{"formula": "Sc₉NbGe₆", "sg": "P-31m", "case": "distant pair", "xc": "r2SCAN+SOC", "remark": "doubtful: the average over energy may be far from the value at the Fermi level itself, and can even change the other way", "density of states within about 0.4 eV of the Fermi level [states/eV per atom]": 0.625}
{"formula": "Hf₃ZrN₂", "sg": "C2/m", "case": "Hᵢ×, 36 atoms/cell", "xc": "HSE", "density of states within about 0.4 eV of the Fermi level [states/eV per atom]": 0.462}
{"formula": "CsCl-type PdAl", "case": "Hf_Pd, 6.25% Hf-doped", "xc": "GGA-PBEsol", "density of states within about 0.4 eV of the Fermi level [states/eV per atom]": 0.426}
{"formula": "TaFeAs", "sg": "Pnma", "case": "Sc substituting for Ta, 1 in 8", "xc": "N12", "density of states within about 0.4 eV of the Fermi level [states/eV per atom]": 0.640}
{"formula": "Fe₂NiB₂", "sg": "Immm", "xc": "r²SCAN", "density of states within about 0.4 eV of the Fermi level [states/eV per atom]": 0.430, "spin polarisation near the Fermi level [%]": -36.14, "largest spin moment on one atom [μB]": 2.294}
{"formula": "LaCoSb₂", "sg": "P4/nmm", "case": "V_La×, 32 atoms/cell", "xc": "r²SCAN", "density of states within about 0.4 eV of the Fermi level [states/eV per atom]": 0.527, "spin polarisation near the Fermi level [%]": -18.25, "largest spin moment on one atom [μB]": 1.605}
{"formula": "TaWN", "sg": "P4/nmm", "case": "Sb_Ta, 1 in every 8 substituted", "xc": "GGA-PBEsol", "density of states within about 0.4 eV of the Fermi level [states/eV per atom]": 0.278}
{"formula": "Mg₄RhAu₂Ag", "sg": "R-3m", "case": "V_Au×, 32 atoms/cell", "xc": "GGA-PBEsol", "density of states within about 0.4 eV of the Fermi level [states/eV per atom]": 0.348}
{"formula": "Mg₂Sc₂Ag₃Zn", "sg": "P-4m2", "case": "Cd_Mg, 12.5% Cd-doped", "xc": "GGA-PBEsol", "density of states within about 0.4 eV of the Fermi level [states/eV per atom]": 0.570}
{"formula": "Ag5Cu3", "sg": "Pmm2", "xc": "SG4", "density of states within about 0.4 eV of the Fermi level [states/eV per atom]": 0.283}
{"formula": "ZrCu₄Al", "sg": "F-43m", "case": "Sn_Al, 1 in every 4 substituted", "xc": "r2SCAN+SOC", "density of states within about 0.4 eV of the Fermi level [states/eV per atom]": 0.583}
{"formula": "Co₇PdMn₄Ga₄", "sg": "Amm2", "case": "pair in the middle configuration", "xc": "r²SCAN", "density of states within about 0.4 eV of the Fermi level [states/eV per atom]": 0.624, "spin polarisation near the Fermi level [%]": 9.84, "net spin moment of the cell [μB]": 36.82, "largest spin moment on one atom [μB]": 3.269}
{"formula": "face-centered tetragonal indium", "xc": "HISS", "remark": "doubtful", "density of states within about 0.4 eV of the Fermi level [states/eV per atom]": 0.362}
{"formula": "Sr3Pd6Bi2Sb", "sg": "P-3m1", "xc": "HSE", "density of states within about 0.4 eV of the Fermi level [states/eV per atom]": 0.267}
{"formula": "Pt2SSe2Te", "sg": "Cm", "case": "I substituting for S (site 1 of 2), 1 in 6", "xc": "rVV10", "density of states within about 0.4 eV of the Fermi level [states/eV per atom]": 0.337}
{"formula": "HfZr₇N₈", "sg": "P-6m2", "xc": "HSE", "density of states within about 0.4 eV of the Fermi level [states/eV per atom]": 0.204}